* MoSnSSe3 (P3m1), at 1.5 GPa: r²SCAN+rVV10 lowest zone-center optical phonon frequency (negative if imaginary) 32.13 1/cm